formula & space group & theory & maximum zone-centre vibrational frequency of the computational cell [cm-1] \\
\hline
AlO & Immm & DFT-PBEsol & 697.0 \\
FrIn2Cl3 & I4/mmm & DFT-PBEsol & 156.3 \\
ScRh2CuB & P4/mmm & PET-MAD-S 1.6 (machine-learned potential) & 700.9 \\
rock-salt MgSe & - & DFT (LDA) & 334.0 \\